First-principles data

C4H2Ag2O4 (P21/c) was studied in r²SCAN+rVV10, where its formation energy relative to the convex hull equals 265 meV per atom, its crystal binding energy relative to isolated atoms equals 4.96 eV per atom and its D_calc equals 4.26 g/cc. cubic IrCeLiH6 (F-43m) was studied in r2SCAN, where its DOS at EF with SOC equals 0.34 per eV per atom. half-Heusler SnNiTh was studied in r2SCAN, where its formation energy relative to the convex hull equals 0.0 meV per atom, its crystal binding energy relative to isolated atoms equals 5.35 eV per atom, its D_calc equals 9.63 g/cc and its SOC-corrected formation energy equals -0.739 eV per atom. cubic MoV4Hf (F-43m) was studied in r2SCAN, where its g(EF) equals 1.67 per eV per atom.